Q: What does r2SCAN meta-GGA give for Al3Cu in No. 194 (in the RhAl3 lattice)?
A: The mean distance to the nearest neighbour is 2.488 Å and the mean distance from the Cu site to its 11 nearest neighbours is 2.657 Å.

Task: estimate the r2SCAN meta-GGA result for ordered Ge0.5Si0.5O2 in No. 65 (in the SnSiO4 lattice).
Answer: shear modulus (Hill average) 113.6 GPa, Young's modulus (Hill average) 260.1 GPa, Poisson's ratio (Hill average) 0.144, longitudinal speed of sound in a polycrystal 7.687 km/s and transverse speed of sound in a polycrystal 4.955 km/s

Q: What does GGA-PBEsol give for Au7CuPd in No. 149?
A: The volume is 16.4 Å³/atom.

Task: estimate the DFT-LDA result for Co3IrTi2 in No. 166.
Answer: density of states within about 0.2 eV of the Fermi level 1.403 states/eV per atom

Q: What does PET-OMat-S (machine-learned potential) give for C7HfSi6 in No. 44?
A: The energy of formation is -0.17 eV/atom.

Q: What does HSE06 hybrid DFT give for IO6SrTl in No. 149?
A: The computed band gap is 3.35 eV.

Q: What does r2SCAN meta-GGA give for In7Ge5 in Pmm2?
A: The density is 6.913 g/cm³, the mean distance to the nearest neighbour is 2.996 Å, the lattice constant a is 3.189 Å, the lattice constant b is 10.35 Å, the lattice constant c is 8.495 Å and the mean distance from the Ge site to its 12 nearest neighbours is 3.172 Å.

Q: What does HSE06 hybrid DFT give for FeOF in P41212 (remark: not the ground state)?
A: The computed band gap is 2.71 eV.